First-principles data

KLi4TaO5 [P-1] by vdW-DF2 (remark: doubtful) → directional harmonic mean hole mass ⟨1/m_h*⟩⁻¹ 2.401 m₀